Calculated properties

Hg3STe2 (Imm2), (010) surface, 13.4 Å film by r²SCAN+rVV10 -> calculated smallest direct gap 0.370 eV
Au4GaSb2Sn (100) (I4/mmm, no. 139), 5.6 Å slab by DFT-r2SCAN (remark: doubtful) -> density of states within about 0.2 eV of the Fermi level 0.520 states/eV per atom